DFT results

dielectric-dependent range-separated hybrid r2SCAN run on substitutional Fe on the W site with an adjacent H adatom in freestanding single-layer 2H-WS₂ (remark: such values missed their lab check) finished: transition level above valence band (+1/0) = 0.76 eV, transition level below conduction band (+1/0) = 2.17 eV, transition level relative to the vacuum level (+1/0) = -5.67 eV, transition level above valence band (0/-1) = 1.77 eV, transition level below conduction band (0/-1) = 1.16 eV, transition level relative to the vacuum level (0/-1) = -4.66 eV
harmonic transition-state theory on RPBE//rev-vdW-DF2 run on the reaction SiH2CH3* → SiHCH3* + H* on Mo(110) finished: log10 of the forward rate constant in s⁻¹ (200 °C) = 13.0, log10 of the forward rate constant in s⁻¹ (300 °C) = 13.1, log10 of the forward rate constant in s⁻¹ (400 °C) = 13.1, log10 of the backward rate constant in s⁻¹ (300 °C, per site at unit coverages) = 9.6